Simulation summary

Within PBEsol ΔSCF on r2SCAN+rVV10 geometries, a Cl atom (bonded to Ta; Cl-Ta 2.29 Å; one of 2 alike) of intact adsorbed TaCl5 on fluorinated monoclinic HfO2(-111), with 18.3 F per nm² (coverage 0.76 per nm²) (remark: not checked against measurements; the surface is metastable, as it has a lower form; partly dissociated, with a bond stretched by over 18%; a bond of the surface opens) is found to have a Cl 2p3/2 core-electron binding-energy shift relative to molecular TaCl$_{5}$ in the gas phase, Cl bound to Ta, mean over 5 atoms of -0.18 eV. A Cl atom (in Cl4Nb; bonded to Nb; one of 2 alike) of reacted NbCl5 (split into Cl4Nb (on Al and O) and Cl (on Al)) on Al$_{2}$O$_{3}$(0001) (α phase, clean surface) (coverage 0.73 per nm²) was studied in r2SCAN ΔSCF on r2SCAN+rVV10 geometries (remark: not checked against measurements; other products may be lower), where its Cl 2p3/2 core-electron binding-energy shift relative to molecular NbCl$_{5}$ in the gas phase, Cl bound to Nb, mean over 5 atoms equals -2.25 eV, its ΔBE_i(Cl 2p3/2) vs. gas-phase NbCl$_{5}$ (Cl bonded to Nb), mean over 5 such atoms equals -1.21 eV and its ΔE$_{FS}$(Cl 2p3/2) relative to the mean over 5 Cl atoms bonded to Nb in gaseous NbCl$_{5}$ equals -1.04 eV.